* orthorhombic CsBBr₃ [#58]: r2SCAN+rVV10 m_h* (∥ a) 1.7 m0, c-axis hole effective mass 10 m0, effective hole mass parallel to b 24 m0
* triclinic C₇H₇Cl₂NO₂S [#2]: r2SCAN+rVV10 effective hole mass along a direction 13 degrees from the crystallographic b axis 2.4 m0, m_h* (15° from a*) 3.2 m0, hole effective mass at 9° from the c axis 11 m0
* hexagonal barium monotelluride [#194]: r2SCAN+rVV10 ab-plane hole mass 0.72 m0, c-axis hole effective mass 0.71 m0
* orthorhombic GaInSr₂Se₅ [#36]: r2SCAN+rVV10 c-axis hole effective mass 0.94 m0, m_h* (∥ a) 1.5 m0, effective hole mass parallel to b 2.4 m0